{"compound": "Pt8Sb", "space_group": "I4/mmm", "system": "neutral Pt vacancy (next to 10 Pt and 2 Sb), 27-atom cell", "method": "HSE", "N(E) within ~0.4 eV of E_F [states/eV per atom]": 0.672}
{"compound": "Pd2CuSn", "space_group": "P4/mmm", "method": "r²SCAN", "N(E) within ~0.4 eV of E_F [states/eV per atom]": 0.397}
{"compound": "Zr4Ir4Cu4Al3Ga", "space_group": "P-43m, No. 215", "method": "GGA-PBEsol", "N(E) within ~0.4 eV of E_F [states/eV per atom]": 0.609, "ΔE_mix vs. F-43m ZrIrCuAl and F-43m ZrIrCuGa [meV atom⁻¹]": -0.868}
{"compound": "Zr3Pt2PdZn3", "space_group": "P31m", "system": "Al substituting for Zn, 1 in 9", "method": "TM", "N(E) within ~0.4 eV of E_F [states/eV per atom]": 0.630}
{"compound": "Hf2TiSnS6Se2", "space_group": "Cm, No. 8", "method": "r²SCAN-L", "N(E) within ~0.4 eV of E_F [states/eV per atom]": 0.162}
{"compound": "Hf2RhAu3", "space_group": "P4mm, No. 99", "system": "neutral Au vacancy (VAu) (next to 1 Au, 5 Hf and 4 Rh), 24-atom supercell", "method": "v2-sregTM", "N(E) within ~0.4 eV of E_F [states/eV per atom]": 0.463}
{"compound": "Y2Pd6Si", "space_group": "R-3m, No. 166", "method": "GGA-PBEsol", "N(E) within ~0.4 eV of E_F [states/eV per atom]": 0.356}
{"compound": "Sr2Pd3InSn4", "space_group": "P-4m2, No. 115", "method": "TM", "N(E) within ~0.4 eV of E_F [states/eV per atom]": 0.439}
{"compound": "Ba2Zn2SiSn", "space_group": "P-6m2, No. 187", "method": "optB88-vdW", "N(E) within ~0.4 eV of E_F [states/eV per atom]": 0.402}
{"compound": "TiVMo2N4", "space_group": "P-6m2, No. 187", "system": "S substitutional on N (S_N) (next to 3 Mo and 3 V), site fraction 1/16", "method": "r²SCAN", "N(E) within ~0.4 eV of E_F [states/eV per atom]": 0.394}
{"compound": "LaSnO", "space_group": "P4/nmm, No. 129", "method": "HSE", "N(E) within ~0.4 eV of E_F [states/eV per atom]": 0.193}
{"compound": "ZrIr2In", "space_group": "I4/mmm", "method": "HSE", "N(E) within ~0.4 eV of E_F [states/eV per atom]": 0.185}
{"compound": "AlGa3Sn4Te4", "space_group": "Pm", "method": "LDA", "N(E) within ~0.4 eV of E_F [states/eV per atom]": 0.166}
{"compound": "InAl5P3As3", "space_group": "P3m1", "system": "Sn substituting for Al (site 4 of 5), 20% Sn", "method": "r²SCAN", "N(E) within ~0.4 eV of E_F [states/eV per atom]": 0.255}
{"compound": "Pt2Ge", "space_group": "P31m, No. 157", "system": "Ir substitutional on Ge (IrGe) (site 1 of 2), site fraction 1/9", "method": "r²SCAN", "N(E) within ~0.4 eV of E_F [states/eV per atom]": 0.485}
{"compound": "Ti3Ni2Si3", "space_group": "Cmcm, No. 63", "system": "neutral Ni vacancy (VNi), 48-atom supercell", "method": "r²SCAN", "N(E) within ~0.4 eV of E_F [states/eV per atom]": 0.619}
{"compound": "Sr2Ag3ZnAl4", "space_group": "P-4m2, No. 115", "method": "HSE", "N(E) within ~0.4 eV of E_F [states/eV per atom]": 0.399}
{"compound": "Ta3NbS8", "space_group": "Immm", "method": "GGA-PBEsol", "N(E) within ~0.4 eV of E_F [states/eV per atom]": 0.498, "maximum zone-centre vibrational frequency of the computational cell [cm⁻¹]": 449.1}
{"compound": "La8RuIrPt2", "space_group": "P2/m, No. 10", "method": "GGA-PBEsol", "N(E) within ~0.4 eV of E_F [states/eV per atom]": 1.038}
{"compound": "Y3Au7Ga4", "space_group": "P-1, No. 2", "method": "GGA-PBEsol", "N(E) within ~0.4 eV of E_F [states/eV per atom]": 0.479}
{"compound": "Sr2Ir4SnSb3", "space_group": "P-4m2, No. 115", "system": "neutral Sb vacancy (VSb) (4-fold site), 30-atom supercell", "method": "HSE12s", "N(E) within ~0.4 eV of E_F [states/eV per atom]": 0.468}
{"compound": "HfTi4MoN6", "space_group": "C2/m, No. 12", "method": "r²SCAN+D3(BJ)-ATM", "N(E) within ~0.4 eV of E_F [states/eV per atom]": 0.393}
{"compound": "NbO-type MoN", "system": "neutral B interstitial (B_i), 24-atom supercell", "method": "r²SCAN-L", "N(E) within ~0.4 eV of E_F [states/eV per atom]": 0.454}
{"compound": "A15 W3Si", "space_group": "Pm-3n, No. 223", "method": "r²SCAN", "N(E) within ~0.4 eV of E_F [states/eV per atom]": 0.415, "shear modulus (VRH average) [GPa]": 155.4, "E_Hill [GPa]": 397.1, "c11 [GPa]": 569.1, "c12 [GPa]": 162.1, "c44 [GPa]": 129.6}
{"compound": "ScNi2In", "space_group": "Fm-3m, No. 225", "system": "Hf substitutional on Sc (HfSc), site fraction 1/8", "method": "LDA", "N(E) within ~0.4 eV of E_F [states/eV per atom]": 0.673}
{"compound": "IrRhNi2", "space_group": "P4mm", "system": "Cu substituting for Ni (next to 4 Ir and 8 Ni), 1 in 16", "method": "GGA-PBEsol", "N(E) within ~0.4 eV of E_F [states/eV per atom]": 1.524, "spin polarization ratio near the Fermi energy [%]": -6.88, "largest local spin magnetic moment μ_spin [μB]": 0.258}
{"compound": "TaRhP", "space_group": "Pnma, No. 62", "method": "HSE", "N(E) within ~0.4 eV of E_F [states/eV per atom]": 0.424}
{"compound": "Hf3ZnO", "space_group": "Cmcm, No. 63", "method": "GGA-PBEsol", "N(E) within ~0.4 eV of E_F [states/eV per atom]": 0.607, "shear modulus (VRH average) [GPa]": 85.23, "E_Hill [GPa]": 217.2, "maximum zone-centre vibrational frequency of the computational cell [cm⁻¹]": 452.3, "ν (Hill average)": 0.274, "longitudinal wave velocity of the polycrystalline aggregate [km/s]": 4.609}
{"compound": "Au3Ag7In2", "space_group": "P3m1", "system": "neutral In vacancy (next to 3 Ag, 3 Au and 6 In), 48-atom cell", "method": "r²SCAN+rVV10", "N(E) within ~0.4 eV of E_F [states/eV per atom]": 0.281}
{"compound": "CrCuAl", "space_group": "P4/nmm, No. 129", "system": "Zn substitutional on Al (ZnAl), site fraction 1/8", "method": "BEEF-vdW", "N(E) within ~0.4 eV of E_F [states/eV per atom]": 0.485}
{"compound": "Mo3MnRu2", "space_group": "P4/mmm, No. 123", "method": "HSE", "N(E) within ~0.4 eV of E_F [states/eV per atom]": 0.640, "spin polarization ratio near the Fermi energy [%]": 3.11, "largest local spin magnetic moment μ_spin [μB]": 3.993}
{"compound": "Ti3CuZn2", "space_group": "P4/mmm, No. 123", "method": "optB88-vdW", "N(E) within ~0.4 eV of E_F [states/eV per atom]": 1.152}